Computed values

Hf2ZrVZn2Ga2 (C222) by HSE → E_f -0.28 eV per atom
ordered Si0.5Ge0.375Sn0.125 (Cm) by revTPSS (remark: doubtful: it includes the strain energy of another functional's geometry) → E_f 0.14 eV per atom
GaSbO4 (P21/c) by DFT-LDA (remark: doubtful: it includes the strain energy of another functional's geometry) → E_f -1.97 eV per atom
Li2CrOBr5 (Cm) by TM (remark: doubtful: it includes the strain energy of another functional's geometry) → E_f -1.18 eV per atom
W2Nb2Te5Se3 (Pm) by BEEF-vdW (remark: doubtful: it includes the strain energy of another functional's geometry) → E_f -0.36 eV per atom
ZrTe2Se (P21/m) by r2SCAN+D3(BJ) → E_f -0.97 eV per atom
defect chalcopyrite ZnGa2Se4 (I-4) by DFT-LDA → E_f -0.61 eV per atom
MgCu2SnTe3Se (Cm) by r²SCAN → E_f -0.43 eV per atom
Sn3Se4Te2 (C2/m) by optPBE-vdW → E_f -0.25 eV per atom
Mg-Sc-Zn-Ni compound Mg4Sc4ZnNi (Cmmm) by BEEF-vdW → E_f -0.19 eV per atom
TaZrN2 (P-62m) by MS2 (remark: doubtful: it includes the strain energy of another functional's geometry) → E_f -1.27 eV per atom
InSiP (R3m) by DFT-LDA (remark: doubtful: it includes the strain energy of another functional's geometry) → E_f -0.09 eV per atom
HfTa2O4 (hafnium tantalum oxide) (I41/amd) by r²SCAN → E_f -2.22 eV per atom
Na2MgC2O6 (R-3m) by r²SCAN → E_f -2.06 eV per atom
Al3AsSb2 (Imm2) by r²SCAN → E_f -0.36 eV per atom
InSbS3 (Pnma) by r2SCAN+D3(BJ)-ATM → E_f -0.62 eV per atom